DFT results

| crystal | symmetry | functional | ΔH$_f$ [eV per atom] |
|---|---|---|---|
| rhombohedral VCuF$_6$ | No. 148 | TM | -2.4 |